tetragonal Mn1 Ni1 O2 (P4/mmm) by GGA-PBEsol (remark: doubtful) => DOS near EF (about ±0.2 eV) 0.701 states/eV per atom, degree of spin polarisation around EF -5.98 %
trigonal rhenium ditelluride (ReTe₂) (P-3m1) by rVV10 => DOS near EF (about ±0.2 eV) 0.718 states/eV per atom, mean carrier speed at the Fermi energy 3.200 10⁵ m/s, degree of spin polarisation around EF 56.23 %, maximum atom-resolved spin moment 0.902 μB, ΔE relative to 2H 90.23 meV atom⁻¹
rhombohedral Ni1 Pd3 Si4 (R3) by GGA-PBE => DOS near EF (about ±0.2 eV) 0.362 states/eV per atom
cubic Al2 Sr1 (Fd-3m), lattice fixed to that of CaAl₂ by PW91 => DOS near EF (about ±0.2 eV) 0.459 states/eV per atom
orthorhombic C1 Hf2 N2 Zr1 (Imm2) by GGA-PBEsol => DOS near EF (about ±0.2 eV) 0.258 states/eV per atom
rhombohedral Fe1 O3 Tl1 (R-3c), without spin polarization by LAK => DOS near EF (about ±0.2 eV) 1.129 states/eV per atom
orthorhombic As1 Br1 Ca1 Mn1 (Pmm2) by GGA-PBE (remark: not the ground state) => DOS near EF (about ±0.2 eV) 0.231 states/eV per atom, mean carrier speed at the Fermi energy 2.858 10⁵ m/s, degree of spin polarisation around EF -29.57 %, maximum atom-resolved spin moment 4.259 μB
tetragonal Ag2 Au1 (I4/mmm), lattice fixed to that of AuCu₂ by GGA-PBEsol => DOS near EF (about ±0.2 eV) 0.226 states/eV per atom, mean carrier speed at the Fermi energy 13.62 10⁵ m/s
Mg2WB6 (P6/mmm) by r²SCAN => DOS near EF (about ±0.2 eV) 0.225 states/eV per atom
Zr2PtNiSi4 (Pm) by GGA-PBEsol => DOS near EF (about ±0.2 eV) 0.290 states/eV per atom
rock-salt titanium(IV) carbide by RPBE => DOS near EF (about ±0.2 eV) 0.149 states/eV per atom
cubic Ga1 Hg1 (P2₁3), +2% [001] uniaxial strain by LDA => DOS near EF (about ±0.2 eV) 0.425 states/eV per atom